Calculated properties

r2SCAN+rVV10 gives a Si atom (in Cl4Si2; bonded to 2 Cl and Si, and to O of the surface; one of 2 alike) of reacted Si2Cl6 (split into Cl4Si2 (on La and O) and 2 × Cl (on La)) on bare h-La2O3(0001) (coverage 0.83 per nm²) (remark: other products may be lower) a shortest Si-Cl bond distance of 2.03 Å, a maximum bond distance r_max(Si–Cl) of 2.09 Å, a r(Si-Si) of 2.39 Å, an adsorbate–surface Si–O bond length of 1.62 Å and a z − z(top heavy atom of the adsorbate-free surface) of 2.2 Å.